Calculations on the iridium nickel indium boride IrNi2InB (space group P4/mmm) with LDA yield a mean density of states in a window of roughly ±0.4 eV centred on E_F of 0.455 states/eV per atom. Calculations on Au2AgCd (space group P4/mmm) with AM05 yield a mean density of states in a window of roughly ±0.4 eV centred on E_F of 0.282 states/eV per atom. With PBEsol, we obtain for CaGeIn4Se8 (space group R3m) (using the CaGeIn4S8 cell parameters) (remark: doubtful: a control may not isolate what it is meant to, or may not be quite as described) a mean density of states in a window of roughly ±0.4 eV centred on E_F of 0.151 states/eV per atom. Calculations on Sr3Li (space group Pm-3m) with PBEsol yield a mean density of states in a window of roughly ±0.4 eV centred on E_F of 1.077 states/eV per atom, a shear modulus (VRH average) of 4.76 GPa, a VRH-averaged elastic modulus E of 12.63 GPa, an ω_max(Γ) of the simulation cell of 171.2 cm-1, an enthalpy of mixing ΔH_mix with respect to pure Fm-3m strontium and Fm-3m lithium of 67.77 meV atom⁻¹ and a ν_H of 0.327. With SG4, we obtain for the copper lead arsenide CuPb2As3 (space group Cc) (biaxial ε_∥ = +1.5%, (010) plane) a mean density of states in a window of roughly ±0.4 eV centred on E_F of 0.274 states/eV per atom. Calculations on TiNb2Al9 intermetallic (space group Fmmm) with LDA yield a mean density of states in a window of roughly ±0.4 eV centred on E_F of 0.278 states/eV per atom. Calculations on PbGe9Si2 (space group P3m1) with HSE06 yield a mean density of states in a window of roughly ±0.4 eV centred on E_F of 0.098 states/eV per atom. Calculations on Rh3Pt3Au2Zn4 intermetallic (space group I4/mmm) with BLYP yield a mean density of states in a window of roughly ±0.4 eV centred on E_F of 0.688 states/eV per atom. With PBEsol, we obtain for Si5GeP8 (space group R-3m) a mean density of states in a window of roughly ±0.4 eV centred on E_F of 0.376 states/eV per atom, an ω_max(Γ) of the simulation cell of 438.9 cm-1 and an enthalpy of mixing ΔH_mix from the Fd-3m end members Ge3P4 and Si3P4 of 11.18 meV atom⁻¹. With PBEsol+SOC, we obtain for the ruthenium palladium platinum oxide Ru2PdPtO8 (space group Immm) a mean density of states in a window of roughly ±0.4 eV centred on E_F of 0.590 states/eV per atom. With PBEsol, we obtain for Pd6CuAu2Zn3 intermetallic (space group Cmmm) a mean density of states in a window of roughly ±0.4 eV centred on E_F of 0.295 states/eV per atom. With r²SCAN, we obtain for Ca3YLu2Ir6 intermetallic (space group Cmmm) a mean density of states in a window of roughly ±0.4 eV centred on E_F of 0.378 states/eV per atom. With HSE06, we obtain for ScAu intermetallic (space group P4/nmm) a mean density of states in a window of roughly ±0.4 eV centred on E_F of 0.703 states/eV per atom. With HSE06, we obtain for NbW4VC6 (space group P-6m2) a mean density of states in a window of roughly ±0.4 eV centred on E_F of 0.316 states/eV per atom. With PBEsol, we obtain for Sc8Zr2ZnHg (space group I4/mmm) a mean density of states in a window of roughly ±0.4 eV centred on E_F of 1.351 states/eV per atom, a shear modulus (VRH average) of 35.36 GPa, a VRH-averaged elastic modulus E of 90.45 GPa, an ω_max(Γ) of the simulation cell of 223.7 cm-1, an enthalpy of mixing ΔH_mix from the P4/mmm end members Sc4ZrZn and Sc4ZrHg of 4.819 meV atom⁻¹ and a ν_H of 0.279. Calculations on the titanium niobium tungsten nitride Ti2NbW3N6 (space group R3) with r2SCAN+SOC yield a mean density of states in a window of roughly ±0.4 eV centred on E_F of 0.326 states/eV per atom. With HSE06, we obtain for Zr4Co4ZnAg (space group C2/m) (remark: doubtful: the cells may be in different spin or electronic states, so their differences needn't come from the stated change) a mean density of states in a window of roughly ±0.4 eV centred on E_F of 0.595 states/eV per atom and an ω_max(Γ) of the simulation cell of 244.3 cm-1. Calculations on Sn5Ge4C3 (space group Cm) with LDA (remark: doubtful) yield a mean density of states in a window of roughly ±0.4 eV centred on E_F of 0.281 states/eV per atom. With LDA, we obtain for Y3N2 (space group C2/m) a mean density of states in a window of roughly ±0.4 eV centred on E_F of 0.450 states/eV per atom. With HSE06, we obtain for the titanium aluminum carbide Ti3AlC (space group Pm-3m) a mean density of states in a window of roughly ±0.4 eV centred on E_F of 0.444 states/eV per atom. Calculations on the calcium nickel oxide CaNi4O8 (space group R-3m) with PBEsol+SOC yield a mean density of states in a window of roughly ±0.4 eV centred on E_F of 0.574 states/eV per atom, a maximum local spin moment of 1.303 Bohr magnetons and a largest single-atom μ_orb (magnitude) of 0.099 Bohr magnetons. Calculations on Sn3TeSe8 (space group R-3m) with vdW-DF-cx yield a mean density of states in a window of roughly ±0.4 eV centred on E_F of 0.272 states/eV per atom. Calculations on RuPd2Al3 intermetallic (space group P4/mmm) with r²SCAN yield a mean density of states in a window of roughly ±0.4 eV centred on E_F of 0.282 states/eV per atom and an ω_max(Γ) of the simulation cell of 400.8 cm-1. Calculations on IrPt2 intermetallic (space group C2/m) with PBEsol yield a mean density of states in a window of roughly ±0.4 eV centred on E_F of 1.442 states/eV per atom. With rev-vdW-DF2, we obtain for Ca2Rh3Mg intermetallic (space group R-3m) (remark: doubtful: the average over energy may be far from the value at the Fermi level itself, and can even change the other way) a mean density of states in a window of roughly ±0.4 eV centred on E_F of 0.918 states/eV per atom. With r²SCAN, we obtain for Al4PtNi intermetallic (space group P2/m) a mean density of states in a window of roughly ±0.4 eV centred on E_F of 0.319 states/eV per atom. With PBEsol, we obtain for the calcium molybdenum oxide CaMo2O5 (space group P2_1/m) a mean density of states in a window of roughly ±0.4 eV centred on E_F of 0.439 states/eV per atom. Calculations on Pb3GeSi10 (space group R3m) (using the Sn3GeSi10 cell parameters) with LDA yield a mean density of states in a window of roughly ±0.4 eV centred on E_F of 0.127 states/eV per atom. Calculations on Mg2HfTiAg8 (space group Immm) with LDA yield a mean density of states in a window of roughly ±0.4 eV centred on E_F of 0.445 states/eV per atom. With r²SCAN, we obtain for Ta2VFe3 (space group R-3m) (remark: doubtful) a mean density of states in a window of roughly ±0.4 eV centred on E_F of 0.819 states/eV per atom, a spin polarisation near the Fermi level of 15.49 % and a maximum local spin moment of 2.297 Bohr magnetons. Calculations on In3Ga3N5As (space group P3m1) with HSE06 yield a mean density of states in a window of roughly ±0.4 eV centred on E_F of 0.101 states/eV per atom. With r2SCAN+D3(BJ)-ATM, we obtain for PdPt5Ag2 (space group Immm) a mean density of states in a window of roughly ±0.4 eV centred on E_F of 0.862 states/eV per atom and an enthalpy of mixing ΔH_mix from the Cmmm end members Pd3Ag and Pt3Ag of 5.062 meV atom⁻¹.